Calculated properties

| Crystal | System | Method | Remark | Result |
|---|---|---|---|---|
| elementary step *NH3 → *NH2 + *H on Ir(211) in the presence of 1.6 adsorbed MeCp per nm² | lateral cell area: 1.82 nm² | r²SCAN+rVV10//rev-vdW-DF2 | the same calculation in rev-vdW-DF2 missed its lab check on clean surfaces' barriers; any barrier to entering the layer is left out | energy of the transition state relative to the gas-phase reactant -0.33 eV |
| reaction Ru(hfac)2(CO)2* → Ru(hfac)2(CO)* + CO* on Ru(0001) precovered with 5.0 H per nm² | 1.59 nm² cell, hfac: hexafluoroacetylacetonate | rev-vdW-DF2 | this method missed its lab check on clean surfaces' barriers; the search may have missed a lower arrangement of the layer; any barrier to entering the layer is left out | energy of the transition state relative to the gas-phase reactant -2.85 eV |
| the reaction MoHCp(CO)3* → MoHCp(CO)2* + CO* on Mo(110) precovered with 11.4 H per nm² | 1.75 nm² cell | rev-vdW-DF2 | this method missed its lab check on clean surfaces' barriers; the saddle has no imaginary mode on a rigid slab; DFT didn't follow the whole path; the saddle is mainly another motion than the bond's breaking | energy of the transition state relative to the gas-phase reactant -4.49 eV; energy of the transition state less that on the clean surface, both relative to the gas 0.95 eV |
| reaction Rh(cod)(Cp)* → Rh(Cp)* + cod* on Rh(111) precovered with 10.2 H per nm² | 1.57 nm² cell, cod: 1,5-cyclooctadiene | optB88-vdW//rev-vdW-DF2 | the same calculation in rev-vdW-DF2 missed its lab check on clean surfaces' barriers; any barrier to entering the layer is left out; DFT didn't follow the whole path | energy of the transition state relative to the gas-phase reactant 0.16 eV |